At the MACE-MPA-0 (machine-learned potential) level, TaMoSi2C4 in P3m1, trigonal shows a formation energy per atom of 0.10 eV atom⁻¹. At the PET-OMat-S (machine-learned potential) level, BeNaAgSiSe4 in I-4 (I-4 order with 33% unlike pairs) shows an average volume per atom of 23.8 Å³/atom.